Computed values

| Formula | System | Theory | Remark | O 1s BE (vs. E_vac of the adsorbate-free surface, one-point calibration to experiment) [eV] | O 1s binding energy shift relative to the substrate peak [eV] |
|---|---|---|---|---|---|
| hydroxylated (-111) face of monoclinic-phase HfO2 bearing 2.3 terminal and 2.3 bridging OH groups per square nanometer | surface O atom (bonded to Hf, and to C of the adsorbate; 0.6 Å above the adsorbate-free surface's top heavy atom) beside intact adsorbed Cr(CO)6, coverage 0.76 per nm² | PBEsol ΔSCF on r2SCAN+rVV10 geometries | its lab check passed, but had no case like this; a bond of the surface opens; less sure, as electrons probably drifted into a level that the hole pulls down | 536.64 | 1.29 |